Computed values

| Compound | Symmetry | Theory | ΔE_f [eV per atom] |
|---|---|---|---|
| Ru-Co-Pt-Ni compound RuCoPtNi | P4mm | PBEsol | 0.0 |